Computed values

| Crystal | Space group | System | observed | Method | Remark | Surface energy [J/m²] |
|---|---|---|---|---|---|---|
| trigonal Ge3SSeTe | P3m1, #156 | (11-20) surface plane, 7.9 Å thin film | - | PBEsol | - | 0.27 |
| orthorhombic ordered Hf0.5Zr0.5O2 | Cmmm, #65 | (010) surface plane, 10.4 Å thin film | - | WC | doubtful: it includes the strain energy of another functional's geometry | 1.24 |
| tetragonal LaSH | P4/nmm, #129 | (100) surface plane, 8.1 Å thin film | - | r2SCAN | - | 0.99 |
| monoclinic TiW6 | C2/m, #12 | (110) surface plane, 13.0 Å thin film | - | PBEsol | - | 3.78 |
| monoclinic TiGeSi | C2/c, #15 | (001) surface plane, 10.9 Å thin film | - | MACE-MPA-0 (machine-learned potential) | - | 1.48 |
| NiWO4 | P2/c | (001) surface, 9.8 Å film | - | PBEsol | - | 1.35 |
| half-Heusler ScAuSn | F-43m | (110) surface, 4.5 Å film | - | vdW-DF-C09 | doubtful: it includes the strain energy of another functional's geometry | 1.51 |
| monoclinic Sn2Sb2Se5 | Cm, #8 | (010) surface plane, 5.9 Å thin film | - | PET-MAD-S 1.6 (machine-learned potential) | - | 0.07 |
| epsilon-FeSi | P213 | (001) surface, 13.3 Å film | - | PBE | doubtful: it includes the strain energy of another functional's geometry | 2.38 |
| wurtzite BP | P63mc, #186 | (11-20) surface plane, 6.3 Å thin film | - | PBE+D3(BJ) | doubtful: it includes the strain energy of another functional's geometry | 2.11 |
| orthorhombic Pb3Se2Te | Immm, #71 | (100) surface plane, 8.9 Å thin film | - | PBE | doubtful: the k-mesh, or the interpolation on it, may be too coarse | 0.20 |
| monoclinic ordered Sn0.5Ge0.5O2 | P21/c, #14 | (010) surface plane, 4.7 Å thin film | - | PET-MAD-S 1.6 (machine-learned potential) | - | 1.21 |
| delafossite CuScO2 | R-3m, #166 | (10-10) surface plane, 5.5 Å thin film | - | PBE | doubtful: it includes the strain energy of another functional's geometry | 1.28 |
| A-type Y2O3 | P-3m1 | (11-20) surface, 3.6 Å film | Y2O3 (cubic, Ia-3): mean surface energy 1.66 J/m² (surface enthalpy) | PBE | doubtful: it includes the strain energy of another functional's geometry | 1.14 |
| trigonal TiSiC2 | P3m1, #156 | (11-20) surface plane, 9.7 Å thin film | - | PBEsol | - | 2.04 |
| orthorhombic ordered PbS0.5Se0.5 | Pmn21, #31 | (100) surface plane, 4.3 Å thin film | - | MACE-MPA-0 (machine-learned potential) | - | 0.16 |
| trigonal Pb2SnS2Te | P3m1, #156 | (11-20) surface plane, 4.3 Å thin film | - | PET-MAD-S 1.6 (machine-learned potential) | - | 0.17 |
| brookite TiO2 | - | (010) surface plane, 9.2 Å thin film | TiO2 (brookite, Pbca): mean surface energy 1 J/m² (calorimetry) | LDA | doubtful: it includes the strain energy of another functional's geometry | 1.26 |
| cubic ZnSe | - | (110) surface plane, 6.1 Å thin film | surface energy 0.6 J/m² ((110) face, fracture energy, fracture experiments) | Stillinger-Weber (force field) | - | 0.95 |
| rhombohedral Ti2N | R-3m, #166 | (11-20) surface plane, 4.5 Å thin film | - | PBEsol | - | 2.89 |
| γ-MoC | P-6m2 | (11-20) surface, 8.7 Å film | - | PBE | - | 3.35 |
| trigonal Sn2PbSeTe2 | P3m1, #156 | (11-20) surface plane, 4.4 Å thin film | - | PBE | doubtful: it includes the strain energy of another functional's geometry | 0.21 |
| hexagonal Ti2Ga | P63/mmc, #194 | (10-10) surface plane, 15.5 Å thin film | - | PBEsol | - | 2.34 |
| HfWC | P3m1 | (11-20) surface, 4.6 Å film | - | PBE | doubtful: it includes the strain energy of another functional's geometry | 2.91 |
| tetragonal LaC2 | I4/mmm, #139 | (001) surface plane, 9.8 Å thin film | - | r2SCAN+D3(BJ) | doubtful: it includes the strain energy of another functional's geometry | 1.06 |
| hexagonal ZnTiO3 | - | (0001) surface plane, 18.4 Å thin film | - | PBEsol | - | 0.62 |
| PtPdSi2 | Pmn21 | (100) surface, 5.3 Å film | - | PBE | doubtful: it includes the strain energy of another functional's geometry | 1.56 |
| rock-salt LaS | - | (001) surface plane, 14.5 Å thin film | - | PET-MAD-S 1.6 (machine-learned potential) | - | 0.62 |
| MnP-type NiSi | Pnma | (001) surface, 8.5 Å film | - | RPBE | doubtful: it includes the strain energy of another functional's geometry | 1.91 |
| orthorhombic KNa2Cl3 | Immm, #71 | (010) surface plane, 11.8 Å thin film | - | PBE | doubtful: it includes the strain energy of another functional's geometry | 0.10 |
| TiNiSi | F-43m | (110) surface, 7.9 Å film | - | r2SCAN | doubtful: it includes the strain energy of another functional's geometry | 2.55 |
| orthorhombic CoNiB | Fmmm, #69 | (110) surface plane, 3.6 Å thin film | - | MACE-MPA-0 (machine-learned potential) | - | 2.43 |